tetragonal gold indium sulfide (AuInS2) (I-42m, no. 121); r²SCAN+rVV10; first-neighbor distance r(Au–S): 2.31 angstrom; first-neighbor distance r(In–S): 2.53 angstrom
FeCo3 (Imma); DFT (r2SCAN); average Fe Bader charge: 0.27 e; average Co Bader charge: -0.09 e
RuP4 (C2/c); DFT (r2SCAN); VB1–VB2 splitting: 0.11 eV
triclinic C24H16Au2N8Pt (P-1, no. 2); r²SCAN+rVV10; number of electrons in occupied 5d states per Pt atom: 8.4; occupied Pt 5d band centre relative to the VBM: -2.47 eV; number of electrons in occupied 5d states per Au atom: 9.5; occupied Au 5d band centre relative to the VBM: -2.68 eV; number of electrons in occupied 2p states per C atom: 2.7; occupied C 2p band centre relative to the VBM: -4.98 eV